* OH* on Rh(111) at an EtCp precoverage of 1.9 nm⁻², 1.57 nm² cell: rev-vdW-DF2 d(O_ads–Rh_surf), shortest 2.13 Å, d_O–H of the adsorbed species 0.98 Å